Computed values

Compound  System  Theory  Remark  Result
initially bare Ru(0001), after adsorbing 4.0 O per nm²  reaction O(g) → O(surface), 0.76 nm² cell  r2SCAN+rVV10  this method missed its lab check  average ΔE of reaction over the coverage range from zero to the present coverage -6.11 eV
Si(100) 2×1 with both atoms of every dimer bearing one H, and Cl in place of 5.1 H per nm²  reaction H(surface) + HCl(g) → Cl(surface) + H2(g), simulation cell with a 1.18 nm² cross-section parallel to the surface  r2SCAN+rVV10  this method missed its lab check on metals  average ΔE of reaction over the coverage range from zero to the present coverage -0.82 eV; mean reaction energy between 3.4 nm⁻² and this coverage -0.79 eV